Computed values

Calculations on Ga1 Li1 S1 Se1 (Cc, No. 9) with r2SCAN meta-GGA yield an electron effective mass for density of states calculations of 0.33 m_0, a N_C (300 K) of 4.8e+18 per cm³, an energy separation to the next conduction band of 0.48 eV, a hole effective mass of 0.88 m_0, a density-of-states mass m_d* for holes of 1.0 m_0 and an effective valence band density of states (300 K) of 2.6e+19 per cm³.